Computed values

| Compound | Space group | System | Theory | Remark | Result | measured |
|---|---|---|---|---|---|---|
| Cu6In3Al2GaO12 | P-31m | - | DFT-PBE | doubtful | harmonic average of the effective mass of holes over crystal directions 3.252 m_0 | - |
| Zn3Cd5S4Se2Te2 | Cm | - | mBJ | - | harmonic average of the effective mass of holes over crystal directions 0.460 m_0 | - |
| gallium(II) sulfide (GaS) | P-6m2 | free-standing 2D crystal, 1 ML | PBE+D3(BJ) | - | harmonic average of the effective mass of holes over crystal directions 3.357 m_0 | - |
| indium monosulfide (InS) | P63/mmc | - | r²SCAN+rVV10 | - | harmonic average of the effective mass of holes over crystal directions 0.342 m_0 | - |
| Hf2PbSi3N8 | Pm | - | DFT-PBEsol | doubtful | harmonic average of the effective mass of holes over crystal directions 1.257 m_0 | - |
| scandium aluminate (ScAlO3) | R3c | - | r²SCAN+rVV10 | - | harmonic average of the effective mass of holes over crystal directions 1.099 m_0; arithmetic mean of the Voigt and Reuss shear moduli 111.0 GPa; E_VRH 280.5 GPa; Γ-point frequency of the computational cell's topmost phonon branch 727.0 1/cm; formation energy referenced to the R-3c phases of Sc2O3 and Al2O3 31.49 meV/atom; νH 0.264 | ScAlO3 (perovskite, Pnma): shear modulus = 140 GPa (isotropic aggregate value) |
| SnGeSi4 | Imm2 | - | GLLB-SC | - | harmonic average of the effective mass of holes over crystal directions 0.177 m_0 | - |
| Lu2TaNbO8 (lutetium tantalum niobium oxide) | P2 | - | DFT-r2SCAN | - | harmonic average of the effective mass of holes over crystal directions 1.776 m_0; formation energy referenced to the P2/c phases of LuTaO4 and LuNbO4 0.604 meV/atom | - |
| SrPbO3 | Imma | - | DFT-PBEsol | doubtful | harmonic average of the effective mass of holes over crystal directions 0.769 m_0 | - |
| ScInGa2O6 (scandium indium gallium oxide) | P-3m1 | - | PBE+rVV10L | - | harmonic average of the effective mass of holes over crystal directions 2.286 m_0 | - |
| Ga4TeSe2S | Cm | - | r²SCAN+D3(BJ)-ATM | - | harmonic average of the effective mass of holes over crystal directions 0.368 m_0; formation energy referenced to the Cm phases of Ga4Se3S and Ga4Te3S 14.36 meV/atom | - |
| ScHO2 | Cmc21 | free-standing 2D crystal, 2-layer | rev-vdW-DF2 | - | harmonic average of the effective mass of holes over crystal directions 0.767 m_0 | - |
| K4HgAsP | R3m | - | AM05 | - | harmonic average of the effective mass of holes over crystal directions 1.995 m_0; arithmetic mean of the Voigt and Reuss shear moduli 9.10 GPa; E_VRH 23.29 GPa; Γ-point frequency of the computational cell's topmost phonon branch 332.2 1/cm; formation energy referenced to the R-3m phases of K4HgAs2 and K4HgP2 0.932 meV/atom; νH 0.279 | - |
| Na6CuAgO4 (sodium copper silver oxide) | R-3 | - | PBEsol+U | doubtful | harmonic average of the effective mass of holes over crystal directions 3.106 m_0 | - |
| In4TeSeS2 | Pm | free-standing 2D crystal, 1 ML | r²SCAN+D4 | - | harmonic average of the effective mass of holes over crystal directions 0.281 m_0 | - |
| K5NaSb2O8 | P2 | - | DFT-PBEsol | doubtful | harmonic average of the effective mass of holes over crystal directions 4.591 m_0 | - |
| β-lithium phosphate | Pmn21 | - | DFT-PBEsol | - | harmonic average of the effective mass of holes over crystal directions 3.134 m_0 | - |
| InGaAlAs3 (indium gallium aluminum arsenide) | Pm | - | DFT-r2SCAN | - | harmonic average of the effective mass of holes over crystal directions 0.149 m_0; formation energy referenced to the Pm phases of In2AlAs3 and Ga2AlAs3 10.33 meV/atom | - |
| Ca4IBr7 | Cm | - | DFT-r2SCAN | - | harmonic average of the effective mass of holes over crystal directions 1.685 m_0; formation energy referenced to the Pnnm phases of CaBr2 and CaI2 6.052 meV/atom | - |
| GeSnSi2O8 | P2/m | - | DFT-PBEsol | - | harmonic average of the effective mass of holes over crystal directions 1.328 m_0; arithmetic mean of the Voigt and Reuss shear moduli 145.3 GPa; E_VRH 365.4 GPa; Γ-point frequency of the computational cell's topmost phonon branch 891.6 1/cm; formation energy referenced to the P2/m phases of GeSi3O8 and GeSn3O8 70.13 meV/atom | - |
| SnBiSbTe4 | R3m | - | rev-vdW-DF2 | doubtful: the gap is so narrow that the bands may be inverted | harmonic average of the effective mass of holes over crystal directions 0.066 m_0 | - |
| Sc3In2N5 (scandium indium nitride) | Immm | - | DFT-r2SCAN | - | harmonic average of the effective mass of holes over crystal directions 0.459 m_0 | - |
| Al2InGa9N12 (aluminum indium gallium nitride) | Cm | - | DFT-PBEsol | - | harmonic average of the effective mass of holes over crystal directions 0.451 m_0; formation energy referenced to the Cm phases of InGa3N4 and AlGa3N4 -7.328 meV/atom | - |
| Mg4ZnCdO6 (magnesium zinc cadmium oxide) | Pm | - | DFT-PBEsol | doubtful | harmonic average of the effective mass of holes over crystal directions 1.607 m_0 | - |
| CsRb3O4 | C2 | - | DFT-PBEsol | - | harmonic average of the effective mass of holes over crystal directions 2.136 m_0; arithmetic mean of the Voigt and Reuss shear moduli 9.22 GPa; E_VRH 24.93 GPa; Γ-point frequency of the computational cell's topmost phonon branch 838.0 1/cm; formation energy referenced to the Immm phases of CsO and RbO 4.315 meV/atom; νH 0.352 | - |
| Cu2InAlO4 | P-3m1 | - | PBE+D3(BJ) | doubtful | harmonic average of the effective mass of holes over crystal directions 3.193 m_0 | - |
| Zn4Cd4S4Se3Te | Pm | - | DFT-PBEsol | - | harmonic average of the effective mass of holes over crystal directions 0.240 m_0 | - |
| GeBi2Se4 | R3m | - | rev-vdW-DF2 | - | harmonic average of the effective mass of holes over crystal directions 0.381 m_0 | - |
| In2ScGa2AlN6 | Cm | - | RPBE | - | harmonic average of the effective mass of holes over crystal directions 1.195 m_0 | - |
| rhombohedral boron nitride | - | free-standing 2D crystal, 4-layer | DFT (LDA) | - | harmonic average of the effective mass of holes over crystal directions 1.092 m_0 | - |
| spinel Y2CdSe4 | - | - | DFT-r2SCAN | - | harmonic average of the effective mass of holes over crystal directions 0.420 m_0 | - |
| Ge8S4Te3Se | Cm | - | DFT (LDA) | - | harmonic average of the effective mass of holes over crystal directions 0.751 m_0 | - |